DFT results

Task: estimate the r²SCAN+D3(BJ) result for NaTaOCl4 (C2/m).
Answer: ΔHf -2.07 eV per atom

Task: estimate the r²SCAN+rVV10 result for manganese-site gallium in L12 MnPt3 (substituted fraction x = 1/8).
Answer: DOS within ~0.4 eV of EF 0.678 states/eV per atom, spin polarization ratio near the Fermi energy 12.61 %, total magnetization of the cell 31.12 μ_B and maximum site-projected spin moment 4.044 μ_B

Task: estimate the HISS result for AuAg2S2 (I4/mmm).
Answer: DOS within ~0.4 eV of EF 0.186 states/eV per atom

Task: estimate the r²SCAN+SOC result for the (010) surface of Sc6SeS5 (C2/m) (16.5 Å film) (remark: doubtful: it includes the strain energy of another functional's geometry).
Answer: specific surface energy 1.14 J m⁻²